DFT results

[DD-PBE0 on HSE06 geometries] wurtzite aluminum nitride, S dopant on a N site next to a Hf dopant on an Al site, charge +1, spin 1/2, about Cs symmetry, nucleus: N with 4 Al at 1.96 to 1.98 Å and 1 Hf at 2.40 Å, 2.4 Å from the atom with the most spin: ¹⁴N isotropic hyperfine coupling constant = -1.18 MHz, dipolar hyperfine coupling T of ¹⁴N (A∥ = A_iso + 2T) = 1.05 MHz, C_Q(¹⁴N) = 0.47 MHz, integrated spin magnetization in the atom's Voronoi volume = 0.030 electrons